Hf3Ge2 (P4/mbm, no. 127), rhodium at the germanium position, 1 of 12 replaced | DFT-r2SCAN | density of states within about 0.4 eV of the Fermi level 0.644 states/eV per atom
CaAl2O4 (P2_1/m, no. 11) | WC | calculated widest gap near the Fermi level 5.037 eV | calculated gap between filled and empty levels 5.037 eV
Ti2Ga (I4/mmm, no. 139), tungsten at the titanium position, 1 of 18 replaced | BEEF-vdW (remark: doubtful: it includes the strain energy of another functional's geometry) | substitution energy 0.7 eV
Ta2Nb5MoAsP7 (Cm, no. 8), pair arrangement: intermediate | SevenNet-0 (machine-learned potential) | interaction energy of the pair (negative for attraction) 0.008 eV
Ag4CuPd5 (Amm2) | SevenNet-0 (machine-learned potential) | transverse speed of sound in a polycrystal 1.688 km/s | elastic Debye temperature 225.1 K
Ni5Si2 (Cccm) | r²SCAN+rVV10 | density of states within about 0.4 eV of the Fermi level 0.567 states/eV per atom
FrHO (Cmc2_1, no. 36) | HISS | calculated widest gap near the Fermi level 5.377 eV | calculated gap between filled and empty levels 5.377 eV
CaC4O4 (I4_1/amd, no. 141), neutral carbon vacancy (2-fold site), 36-atom simulation cell, with respect to the elemental phases | r²SCAN+D3(BJ) | defect formation energy 1.3 eV